Computed values

Si(111) whose top-layer Si atoms each carry one H, etch step (*Si)Ge(OH)3 → *Si(OH) + Ge(OH)2(g) (Ge(OH)2 leaving), 1.15 nm² cell
functional: transition-state theory on rev-vdW-DF2//r2SCAN+rVV10
remark: r2SCAN+rVV10 missed its lab check on barriers
log10[k(25 °C)/s⁻¹] for crossing the barrier: -2.9
log10[k(250 °C)/s⁻¹] for crossing the barrier: 3.6
log10[k(600 °C)/s⁻¹] for crossing the barrier: 7.1